Compound	System	Theory	Remark	Core-level Co 2p3/2 binding-energy shift (relative to the substrate's own line) [eV]
bare Co(0001) surface	surface Co atom (bonded to 9 Co, and to O of the adsorbate; 0.1 Å above the adsorbate-free surface's top heavy atom; one of 2 alike) beside intact adsorbed butanal, adsorbate coverage of 1.19 per nm²	PBEsol ΔSCF on r2SCAN+rVV10 geometries	its lab check passed, but had no case like this; about the mean of a spin-split line	-0.15